Task: estimate the r2SCAN+rVV10 result for a free-standing (101) film of 6 cation layers cut from polar orthorhombic (Pca21) ZrO2 (polar axis c, bare) (remark: not checked against measurements; includes the effect of the field from its faces' net charge; it may have no barrier to the lower form; only metastable).
Answer: slab energy in excess of the bulk crystal divided by the total area of both surfaces 2.054 J/m², ΔE vs. bulk monoclinic (P21/c) 827.0 meV per cation and E − E<sub>min</sub> (E<sub>min</sub>: lowest energy found for this film) 32 meV per cation

Task: estimate the r2SCAN+rVV10 result for the 4-cation-layer unsupported (101) slab of polar Pmn2_1 HfO<sub>2</sub> (indexed to lattice parameters 3.4, 5.1 and 3.8 Å, clean slab, sides designated by its bulk-truncated polarization) (remark: not checked against measurements; the film left that phase as it relaxed, and what it became depends on the search).
Answer: slab energy in excess of the bulk crystal divided by the total area of both surfaces 1.720 J/m², ΔE vs. bulk monoclinic (P21/c) 811.2 meV per cation and E<sub>vac</sub> at the face with positive polarisation charge referenced to E<sub>vac</sub> at the face with negative polarisation charge 0.00 eV

Task: estimate the LDA on r2SCAN+rVV10 geometries result for a free-standing (011) film of 7 cation layers cut from polar orthorhombic (Pca21) Hf0.5Zr0.5O2 (polar axis c, Hf and Zr in alternate planes, bare) (remark: not checked against measurements; includes the effect of the field from its faces' net charge; it may have no barrier to the lower form; only metastable).
Answer: slab energy in excess of the bulk crystal divided by the total area of both surfaces 1.906 J/m² and ΔE vs. bulk monoclinic (P21/c) 680.2 meV per cation

Q: What does PBEsol on r2SCAN+rVV10 geometries give for a free-standing brookite TiO<sub>2</sub>(001) slab with 2 cation layers (bare slab, Miller indices for a 9.2 × 5.4 × 5.1 Å cell) (remark: not checked against measurements; the film left that phase as it relaxed, and what it became depends on the search)?
A: The slab energy in excess of the bulk crystal divided by the total area of both surfaces is 0.625 J/m² and the magnitude of the vacuum-level offset between the two faces is 0.00 eV.

Q: What does r2SCAN+rVV10 give for the 4-cation-layer free-standing (0001) slab of hexagonal wurtzite AlN (P63mc) (bare, faces named by its polarization as cut) (remark: not checked against measurements; the film left that phase as it relaxed, and what it became depends on the search)?
A: The slab energy in excess of the bulk crystal divided by the total area of both surfaces is 2.473 J/m², the E<sub>rel</sub> (ref. bulk WZ, P63mc) is 643.0 meV per cation and the E<sub>vac</sub> at the face with positive polarisation charge referenced to E<sub>vac</sub> at the face with negative polarisation charge is -0.02 eV.